First-principles data

[PBEsol on r2SCAN geometries] substitutional tin on an zirconium site in a-Zr41Si11N48, site average (remark: not checked against measurements; a learned potential made the glass; some hops differ from the host atom's; some hops end in hardly any well; sites were chosen for an easy hop of the host's atom): vacancy-mechanism activation energy referenced to Zr self-diffusion, ΔE_m − E_b with E_b positive for attraction = -1.52 eV